Calculated properties

Crystal; Space group; System; Method; Remark; Common logarithm of the equilibrium O-to-host atom ratio in solid solution at 100 °C; Common logarithm of the equilibrium O-to-host atom ratio in solid solution at 400 °C; Common logarithm of the equilibrium O-to-host atom ratio in solid solution at 800 °C
tetragonal Nb₄N₃; I4/mmm; O interstitial, kick-out configuration with O on the N site, in equilibrium with 1 bar H₂O and 1 bar H₂, provided no compound precipitates; r2SCAN+rVV10 on rescaled r2SCAN geometries; "not checked against measurements; the lowest interstitial has a host atom off its site, which may take a high barrier to reach; in the undisturbed crystal it would dissolve less, bind to vacancies more strongly and perhaps move faster; beyond the dilute limit, so only a formal value"; 4.6; 1.7; 0.6
orthorhombic zirconium disilicide (ZrSi₂); Cmcm; O interstitial, p(O₂) = 1 bar, compound formation neglected; RPBE on rescaled r2SCAN geometries; "not checked against measurements; beyond the dilute limit, so only a formal value"; 6.7; 1.6; -0.7